{"compound": "bare Al(111)", "system": "surface Al atom (bonded to H and 6 Al; 0.4 Å above the adsorbate-free surface's top heavy atom) beside reacted HBr (split into Br (on Al) and H (on Al)), coverage 0.91 per nm²", "method": "RPBE ΔSCF on r²SCAN+rVV10 geometries", "remark": "its lab check passed, but had no case like this; other products may be lower", "aluminum 2p3/2 electron binding energy below the Fermi level after calibration against a single experimental peak [eV]": 72.46, "XPS chemical shift of Al 2p3/2 from the substrate component [eV]": -0.18}
{"compound": "a-InGaZnO4 functionalized with OH at 6.9 groups/nm²", "system": "surface O atom (bonded to H and In; donating an H bond to O; 0.4 Å above the adsorbate-free surface's top heavy atom) beside intact adsorbed SiMe2(NMe2)2, 0.86 nm⁻² coverage", "method": "HSE06 ΔSCF on r²SCAN+rVV10 geometries", "remark": "its lab check passed, but had no case like this; one small patch, and a learned potential made the glass; the surface is metastable, as it has a lower form; a bond of the surface opens", "oxygen 1s ionisation energy referred to the adsorbate-free surface's vacuum level after calibration against a single measured line [eV]": 534.84, "XPS chemical shift of O 1s from the substrate component [eV]": 0.31}
{"compound": "rutile TiO2 with 1 B for Ti and 1 interstitial H in 8 formula units", "system": "lowest arrangement found, stress-free, space group P1", "method": "PBEsol", "remark": "not checked against measurements", "minimum Γ-point optical phonon wavenumber (25-atom cell, without LO/TO splitting) [cm-1]": 82, "highest long-wavelength optical phonon frequency (25-atom cell, no longitudinal-transverse splitting) [cm-1]": 3099}
{"compound": "hcp Co", "space_group": "#194", "system": "substitutional zinc complexed with the vacancy, at the energy minimum of the migration path", "method": "PBEsol", "remark": "a rival form or path lies close; the same calculation in RPBE missed its lab check", "algebraically smallest eigenvalue of Pij, the elastic dipole tensor (positive if the crystal expands) [eV]": -3.3, "second-largest principal component of the elastic dipole tensor (positive if the defect expands the lattice) [eV]": -2.0, "highest principal component of the elastic dipole tensor, P_max (positive for expansion of the host) [eV]": -1.1}
{"compound": "gas-phase dissociation PdCl2(PMe3) → PdCl2 + PMe3", "method": "PBE0-D3(BJ)//ωB97X-D3(BJ)", "remark": "not checked against measurements", "BDE at 0 K [eV]": 3.07}
{"compound": "Cr_W-V_Se defect pair in a free-standing 2H-WSe2 monolayer", "method": "rev-vdW-DF2", "remark": "its spin or shape changed in this method; not checked against measurements", "association energy (neutral pair from neutral constituents, > 0 is attractive) [eV]": -0.05}
{"compound": "low-cristobalite SiO2 (101) facet terminated by single silanols at 4.9/nm²", "system": "Cl atom (in Cl4HMoO; bonded to Mo; one of 4 alike) of the adsorbed product of the step O-H* + MoOCl4 → O-MoCl4(OH)*, 0.61 nm⁻² coverage", "method": "PBEsol ΔSCF on r²SCAN+rVV10 geometries", "remark": "not checked against measurements; the product may have lower forms", "Cl 2p3/2 core-level shift (CLS) from the line of Cl bound to Mo in gas-phase MoOCl4 [eV]": -1.30}
{"compound": "formation of 2 NH2* from N2H4* on Rh(111) with acac preadsorbed at an areal density of 1.9 nm⁻²", "system": "1.57 nm² cell, acac: acetylacetonate", "method": "optB88-vdW//rev-vdW-DF2", "remark": "the same calculation in rev-vdW-DF2 missed its lab check on clean surfaces' barriers; the clean surface's cell may differ in width", "change in transition-state energy from the clean surface, with both energies relative to the gas [eV]": -0.18}
{"compound": "amorphous indium gallium zinc oxide with an atomic ratio of In:Ga:Zn = 3:2:1", "system": "Zn atom (bonded to 5 O; 3.82 Å from the defect) at an O vacancy (charge +2; the missing O was bonded to 3 In and 1 Ga; nearest metals In at 2.1 Å, In at 2.5 Å, In at 2.5 Å, Ga at 2.8 Å and Ga at 3.7 Å)", "method": "r2SCAN", "remark": "such values missed their lab check; a learned potential made the glass", "C_Q (e²qQ/h) of ⁶⁷Zn [MHz]": -19.3, "EFG asymmetry parameter η": 0.84}
{"compound": "amorphous indium-zinc oxide (1:3 In:Zn)", "system": "Zn atom (neighbours O at 1.92, 1.94 and 1.94 Å; H at 1.64 Å; nearest metal Zn at 2.68 Å; 1.64 Å from the defect) at an O vacancy holding one H (charge -1; as H on metal; the missing O was bonded to 1 In and 3 Zn; nearest metals Zn at 1.5 Å, Zn at 1.8 Å, In at 2.0 Å, Zn at 2.5 Å and Zn at 3.1 Å)", "method": "LAK on r²SCAN geometries", "remark": "such values missed their lab check; a learned potential made the glass; it may ionize in a larger cell; metals trap two of the electrons, and in HSE06 such forms are almost never as stable as charge +1; the sign means little, as η is near 1", "C_Q (e²qQ/h) of ⁶⁷Zn [MHz]": -14.4, "EFG asymmetry parameter η": 0.96}
{"compound": "amorphous indium gallium zinc oxide with an atomic ratio of In:Ga:Zn = 4:2:3", "system": "O atom (of a hydroxyl; neighbours Zn at 1.89 Å (which has 4 O), Zn at 1.93 Å (4 O); H at 0.977 Å; 0.98 Å from the defect) at interstitial H (charge +1; as a hydroxyl; nearest metals Zn at 2.4 Å, Zn at 2.5 Å, Zn at 2.6 Å, In at 2.8 Å and In at 3.6 Å)", "method": "r2SCAN", "remark": "such values missed their lab check; a learned potential made the glass; includes a lasting rearrangement of the glass; the sign means little, as η is near 1", "¹⁷O quadrupole coupling constant (C_Q) [MHz]": -5.72, "EFG asymmetry parameter η": 0.99}
{"compound": "the 180° domain wall on (010) in polar orthorhombic (Pca21) ZrO2", "system": "with the tetragonal pattern reversed and the polar layers in register, which is locally Pbca, strained across the polar axis by +3% along a and 0% along b", "method": "HSE06 on r²SCAN+rVV10 geometries", "remark": "not checked against measurements", "calculated Eg (of a single domain, on the supercell's k-mesh) [eV]": 5.5, "calculated Eg (with the walls, on the supercell's k-mesh) [eV]": 5.4, "VBM shift relative to a single domain [eV]": 0.00, "conduction band edge energy referenced to the single-domain conduction band edge [eV]": -0.10}
{"compound": "gaseous In(hfac)", "system": "name: (hexafluoroacetylacetonato)indium", "method": "B2GP-PLYP-D3(BJ)//ωB97X-D3(BJ)", "remark": "not checked against measurements", "vertical ionization potential [eV]": 9.75, "adiabatic IE [eV]": 9.01, "vertical first electron affinity [eV]": 0.86, "adiabatic electron affinity [eV]": 1.47, "vertical detachment energy of the anion [eV]": 1.96}
{"compound": "a-Al2O3 functionalized with OH at 7.2 groups/nm²", "system": "surface Al atom (bonded to 4 O, and to O of the adsorbate; 1.7 Å below the adsorbate-free surface's top heavy atom) beside intact adsorbed AlMe2(OiPr), 0.90 nm⁻² coverage", "method": "r²SCAN on r²SCAN+rVV10 geometries", "remark": "one small patch, and a learned potential made the glass; the surface is metastable, as it has a lower form; a bond of the surface opens", "ground-state Bader charge of Al [e]": 2.52, "final-state Bader charge of Al, including the core-hole charge [e]": 2.96}
{"compound": "gaseous W(CO)(N2)", "system": "name: carbonyl(dinitrogen)tungsten", "method": "binary-encounter-Bethe (BEB) theory on Hartree-Fock orbitals with an ωB97M-V threshold", "remark": "not checked against measurements; Hartree-Fock's electronic state may differ from DFT's; a ground state's spin is unsure", "σ_max (total electron-impact ionization) [Å²]": 11.4, "electron impact energy at maximum σ_ion [eV]": 76}
{"compound": "clean TiN(100)", "system": "surface Ti atom (bonded to 5 N, and to O of the adsorbate; 0.1 Å below the adsorbate-free surface's top heavy atom) beside intact adsorbed BuOH, 0.86 nm⁻² coverage", "method": "RPBE ΔSCF on r²SCAN+rVV10 geometries", "remark": "its lab check passed, but had no case like this; its calibration, in a metal, may not carry over", "titanium 2p3/2 electron binding energy below the Fermi level after calibration against a single experimental peak [eV]": 454.88}